Calculated properties

| Crystal | Symmetry | Case | Functional | Remark | Result |
|---|---|---|---|---|---|
| K₂AuBr₂Cl₂ | No. 65 | -1% biaxial strain in the (001) plane | r2SCAN | - | volume per atom 31.2 A^3/atom |
| Y₄N₃ | No. 221 | - | r2SCAN | - | cell parameter a 4.900 angstrom; mass density 5.614 g cm⁻³; average nearest-neighbour interatomic distance 2.450 angstrom |
| Ga₄N₃As | No. 156 | -3% uniaxial strain along [1-100] | r2SCAN | - | cell parameter a 3.295 angstrom; c-axis lattice parameter 11.35 angstrom; mass density 6.045 g cm⁻³; average nearest-neighbour interatomic distance 2.002 angstrom; minimum first-shell coordination distance d_min of As 2.294 angstrom; d_max from As to its first coordination shell 2.473 angstrom |
| Ba₂CaF₆ | No. 71 | - | r2SCAN | - | volume per atom 17.5 A^3/atom |
| Pb₂MgSSe₂ | No. 44 | on the lattice of Pb2CdSSe2 | PBEsol | - | computed VBM–CBM gap 0.54 eV |
| CaCu₂SiS₄ | No. 121 | - | SevenNet-0 (machine-learned potential) | - | Hill-averaged shear modulus G_H 15.03 GPa; VRH-averaged elastic modulus E 41.63 GPa; elastic stiffness constant C11 109.4 GPa; elastic stiffness constant C12 68.28 GPa; elastic stiffness constant C13 56.77 GPa; elastic stiffness constant C33 51.16 GPa |
| Li₂BaSe₂ | No. 139 | - | MACE-MPA-0 (machine-learned potential) | - | Hill-averaged shear modulus G_H 22.83 GPa; VRH-averaged elastic modulus E 57.58 GPa; elastic stiffness constant C11 92.01 GPa; elastic stiffness constant C12 12.54 GPa; elastic stiffness constant C13 20.47 GPa; elastic stiffness constant C33 71.63 GPa |
| cubic perovskite strontium metasilicate | - | +3% uniaxial strain along [110] | HSE06 | - | computed VBM–CBM gap 4.29 eV |
| La2Ag2O5 | C2/m | -3% biaxial strain in the (100) plane | PBEsol | - | D(E) averaged from about 0.2 eV below to about 0.2 eV above E_F 0.295 states/eV per atom; direction-averaged in-plane stress σ_ip (positive for tension) -6.867 GPa |
| Hf₃MoC₄ | No. 47 | - | LAK | doubtful: it includes the strain energy of another functional's geometry | formation energy -0.77 eV atom⁻¹ |
| ZrAgGe2 | P4/nmm | - | OFR2 | - | volume per atom 17.7 A^3/atom |
| ZnAlBO₄ | No. 82 | +1.6% biaxial strain in the (001) plane, other dimensions held | LDA | - | ΔE vs. the undeformed cell 5.628 meV/atom; direction-averaged in-plane stress σ_ip (positive for tension) 5.559 GPa |
| MgB₂GeO₆ | No. 148 | +4.5% biaxial strain in the (11-20) plane, other dimensions held | r2SCAN | without LO-TO splitting | highest Γ-point phonon frequency 1210 1/cm |
| Al₃GaP₂As₂ | No. 38 | +1.6% uniaxial strain along [100], other dimensions held | r²SCAN+D3(BJ) | - | ΔE vs. the undeformed cell 2.674 meV/atom; σ (uniaxial, tension positive) 2.474 GPa |
| Zr₂VMo₂ | No. 166 | - | r²SCAN+SOC | - | formation energy 0.11 eV atom⁻¹ |
| ZnGa₄P₄S | No. 160 | - | PBEsol | doubtful | m_e* 0.33 m0 |
| In₄AlPAs₄ | No. 44 | at 1.5 GPa | r2SCAN | without LO-TO splitting | highest Γ-point phonon frequency 360 1/cm |
| GaAsS₄ | No. 82 | at 3 GPa | r²SCAN0 | - | computed VBM–CBM gap 3.41 eV |
| Zn₂SnSiAsP₃ | No. 1 | - | HSE06 | - | mass density 4.298 g cm⁻³; average nearest-neighbour interatomic distance 2.338 angstrom; cell parameter a 5.580 angstrom; lattice constant b 5.595 angstrom; c-axis lattice parameter 6.770 angstrom; mean interatomic distance between arsenic and its 4 nearest neighbouring atoms 2.470 angstrom |
| strontium hexafluorotitanate | No. 166 | -1.5% biaxial strain in the (0001) plane | HSE06+BSE | - | binding energy of the lowest zero-momentum exciton 2.815 eV; E_X (lowest bright state) 4.545 eV; RI at 589 nm (incl. excitons) 1.671 |
| V₅Ge | No. 65 | at 5 GPa | MACE-MPA-0 (machine-learned potential) | - | lowest zone-center optical phonon frequency (negative if imaginary) 125.7 1/cm |
| CaTaO3 | R3c | - | MACE-MPA-0 (machine-learned potential) | - | elastic stiffness constant C44 74.65 GPa; ν_H 0.361; polycrystalline longitudinal elastic wave velocity v_l 5.899 km/s; transverse acoustic velocity v_T in polycrystalline form 2.752 km/s; Θ_D (elastic) 395.8 K |
| MgSc₂C | No. 166 | on the lattice of MgSc2O | r2SCAN | without LO-TO splitting | highest Γ-point phonon frequency 535 1/cm |
| CsKCd₂Cl₄Br₂ | No. 139 | - | B3LYP | - | Hill-averaged shear modulus G_H 12.47 GPa; VRH-averaged elastic modulus E 32.61 GPa; max. Γ phonon freq. (computed cell) 248.2 1/cm; ν_H 0.307; polycrystalline longitudinal elastic wave velocity v_l 3.520 km/s; transverse acoustic velocity v_T in polycrystalline form 1.857 km/s |